Computed values

We ran TASK on Re2MoS4SeTe (space group Cm, no. 8) and found that its hole eff. mass (directional harmonic avg.) is 0.913 mₑ.
When KNaZrCl6 (space group I-4, no. 82) is calculated with AM05 (remark: doubtful), the hole eff. mass (directional harmonic avg.) is 3.128 mₑ.
We ran AM05 on Be4Se3O (space group P-43m) and found that its hole eff. mass (directional harmonic avg.) is 0.463 mₑ, its G_VRH is 65.61 GPa, its Hill-averaged Young's modulus is 160.1 GPa, its C11 is 158.4 GPa and its C12 is 63.80 GPa.
When Mg4ZnO5 (space group R-3m) is calculated with PBEsol, the hole eff. mass (directional harmonic avg.) is 1.172 mₑ, the G_VRH is 107.9 GPa, the Hill-averaged Young's modulus is 265.9 GPa, the C11 is 327.7 GPa and the C12 is 90.10 GPa.
When Li2HgSiSe4 (space group I-4, no. 82) is calculated with LDA (remark: doubtful), the hole eff. mass (directional harmonic avg.) is 0.483 mₑ.
We ran HSE06 on Ba2PbSnSe3S (space group Pm) (remark: doubtful) and found that its hole eff. mass (directional harmonic avg.) is 0.499 mₑ.
We ran optB88-vdW on In4SeS5 (space group Cm, no. 8) and found that its hole eff. mass (directional harmonic avg.) is 1.025 mₑ.
When Ba3Sr3P3ICl2 (space group Cm) is calculated with LDA (remark: doubtful), the hole eff. mass (directional harmonic avg.) is 2.071 mₑ.
When RbMgH2F (space group P4/mmm, no. 123) is calculated with r2SCAN, the hole eff. mass (directional harmonic avg.) is 0.687 mₑ.
When LiCa2AsO (space group P4/mmm, no. 123) is calculated with PBEsol, the hole eff. mass (directional harmonic avg.) is 0.133 mₑ, the G_VRH is 54.33 GPa, the Hill-averaged Young's modulus is 128.6 GPa, the C11 is 152.2 GPa and the C12 is 33.57 GPa.
When Rb3K3Te2F2 (space group Fmmm, no. 69) is calculated with LDA, the hole eff. mass (directional harmonic avg.) is 0.576 mₑ and the mixing energy relative to Rb3TeF and K3TeF in the Pm-3m structure is 10.13 meV per atom.
We ran HSE06 on CdHgIn2F10 (space group P-1, no. 2) (remark: doubtful) and found that its hole eff. mass (directional harmonic avg.) is 3.684 mₑ.
We ran mTASK on CaAl2Ge2O8 (space group P-3, no. 147) (remark: doubtful) and found that its hole eff. mass (directional harmonic avg.) is 5.841 mₑ.
We ran rVV10 on BiSc3Se6 (space group Pm) (remark: doubtful) and found that its hole eff. mass (directional harmonic avg.) is 1.129 mₑ.
We ran r2SCAN on LaAgF4 (space group P4/mmm) (remark: doubtful) and found that its hole eff. mass (directional harmonic avg.) is 7.110 mₑ.
When ZrSn2C3 (space group Imm2, no. 44) is calculated with r2SCAN, the hole eff. mass (directional harmonic avg.) is 0.582 mₑ.
We ran LDA on SrCO3 (space group R3m, no. 160) and found that its hole eff. mass (directional harmonic avg.) is 1.697 mₑ.
When ZnPb3Te4 (space group R3m) is calculated with LDA, the hole eff. mass (directional harmonic avg.) is 0.429 mₑ.
When Pb3CdS4 (space group C2/m, no. 12) is calculated with PBEsol, the hole eff. mass (directional harmonic avg.) is 0.274 mₑ, the G_VRH is 26.24 GPa, the Hill-averaged Young's modulus is 69.07 GPa, the Voigt-Reuss-Hill Poisson ratio ν_VRH is 0.316 and the polycrystalline longitudinal elastic wave velocity v_l is 3.627 km/s.
When K2SbO3F (space group I4mm, no. 107) is calculated with HLE16, the hole eff. mass (directional harmonic avg.) is 1.658 mₑ.
We ran r2SCAN on Y4Te3Se3S (space group C2, no. 5) and found that its hole eff. mass (directional harmonic avg.) is 0.643 mₑ and its maximum phonon frequency at Γ (simulation cell) is 266.6 1/cm.
When RbAgCaH4 (space group I4mm, no. 107) is calculated with BLYP, the hole eff. mass (directional harmonic avg.) is 1.520 mₑ.
When IBr3Cl4 (space group Pm, no. 6) is calculated with rVV10 (remark: doubtful), the hole eff. mass (directional harmonic avg.) is 2.100 mₑ.
When RbNa2As (space group Fm-3m, no. 225) is calculated with TASK, the hole eff. mass (directional harmonic avg.) is 0.517 mₑ.